DFT results

Formula; Symmetry; Case; Functional; Remark; Result
α-Si3N4; P31c; Mg_{Si} defect, Wyckoff position 6c, coordinated by 4 N at an average distance of 1.73 Å; r²SCAN; -; "nearest-neighbour Mg–N distance, charge state -1 1.90 Å; displacement of Mg from the lattice site in charge state -1 0.05 Å; nearest-neighbour Mg–N distance, charge state -2 1.92 Å; displacement of Mg from the lattice site in charge state -2 0.04 Å"
wurtzite InN; P63mc; Mg on In's site; DD-RSH-CAM; this charge state isn't settled; "nearest-neighbour Mg–N distance, charge state 0 2.10 Å; displacement of Mg from the lattice site in charge state 0 0.01 Å; nearest-neighbour Mg–N distance, charge state -1 2.10 Å; displacement of Mg from the lattice site in charge state -1 0.01 Å"
Si2CN4; Aea2; Mg on Si's site; HSE; this charge state isn't settled; "nearest-neighbour Mg–N distance, charge state +4 1.94 Å; displacement of Mg from the lattice site in charge state +4 3.64 Å; nearest-neighbour Mg–N distance, charge state +2 1.94 Å; displacement of Mg from the lattice site in charge state +2 3.63 Å; nearest-neighbour Mg–N distance, charge state 0 1.92 Å; displacement of Mg from the lattice site in charge state 0 0.30 Å"
wurtzite AlN; -; Mg_{Al} defect; HSE; -; "nearest-neighbour Mg–N distance, charge state 0 1.99 Å; displacement of Mg from the lattice site in charge state 0 0.10 Å"
Ta3N5; Cmcm; Mg_{Ta} defect, site 8f (6 × N, mean bond length 2.09 Å); r²SCAN; this charge state isn't settled; "nearest-neighbour Mg–N distance, charge state +1 2.03 Å; displacement of Mg from the lattice site in charge state +1 0.21 Å; nearest-neighbour Mg–N distance, charge state 0 2.03 Å; displacement of Mg from the lattice site in charge state 0 0.21 Å"
h-BN; P63/mmc; interstitial Mg; DD-RSH-CAM; this charge state isn't settled; "nearest-neighbour Mg–N distance, charge state -1 2.06 Å; nearest-neighbour Mg–N distance, charge state -2 2.10 Å"
YAl3N4; Cm; Mg on Al's site, an ordered alloy, on the 2a site with 4 N neighbours at a mean 1.95 Å; DD-RSH-CAM; this charge state isn't settled; "nearest-neighbour Mg–N distance, charge state +3 2.02 Å; displacement of Mg from the lattice site in charge state +3 0.82 Å; nearest-neighbour Mg–N distance, charge state +2 2.01 Å; displacement of Mg from the lattice site in charge state +2 0.66 Å"
Al7BN8; Cm; Mg_{i} defect, chemically ordered alloy; r²SCAN; -; nearest-neighbour Mg–N distance, charge state +2 1.91 Å